First-principles data

With LDA, we obtain for Te substituting for I in LaFBrI (R3m) (1 out of 7) a net spin magnetization integrated over the cell of 1 μB and a largest local magnetic moment (spin contribution) of 0.494 μB.
Calculations on a neutral Al vacancy in MnAlGe (Pnma) (24 atoms per supercell) with r2SCAN (remark: doubtful: the moment doesn't fit the electron count, so bands are partly filled on this k-mesh) yield a net spin magnetization integrated over the cell of 14.87 μB and a largest local magnetic moment (spin contribution) of 2.894 μB.
Calculations on a neutral In vacancy (site 1 of 2) in In2Ga3P4Sb (P1) (30 atoms per supercell) with AM05 (remark: doubtful) yield a net spin magnetization integrated over the cell of 0.997 μB.
With PBEsol, we obtain for a neutral Cs vacancy (site 3 of 3) in Cs3RbCd2Pb2 (Pm) (32-atom cell) a net spin magnetization integrated over the cell of 0.999 μB and a largest local magnetic moment (spin contribution) of 0.052 μB.